Simulation summary

Rb2N2Te (space group C2/c) was studied in r2SCAN+rVV10, where its Te 5p electron count per atom (filled states) equals 5.3 and its occupied Te 5p band center relative to the valence band maximum equals -0.25 eV.
Within r²SCAN, AuB2Nb4Sn (space group #187) is found to have a mean atomic volume of 15.9 Å³/atom.
Within r2SCAN + SOC, MnZn5 (space group #65) is found to have a MAE/V of 0.24 MJ/m³ and a magnetic anisotropy energy (MAE) of 0.12 meV per magnetic atom.
ordered RbAuTe0.5Se0.5 (space group #38) was studied in r2SCAN+rVV10, where its computed min. direct gap (incl. SOC) equals 2.20 eV.
Within r2SCAN shifted to the HSE06 gap, AuLi5O4 (space group #12) is found to have a long-wavelength limit of the optical refractive index n_∞ of 1.90, an electronic dielectric constant of 3.62, a RI at 589 nm of 1.96, an optical anisotropy Δn in the long-wavelength limit of 0.323, a birefringence at a wavelength of 589 nm of 0.366 and an Abbe number (ν_d) of 24.
Within r²SCAN, BaCoMoP2 (space group #119) is found to have a compression modulus of 86 GPa.
Within HSE, C18H16CuNa2O16 (space group #2) is found to have a computed direct band gap of 3.78 eV.
Within r2SCAN+U, CaCoNpO6 (space group P-31c) is found to have a magnetic moment of 0.00 μ_B/atom.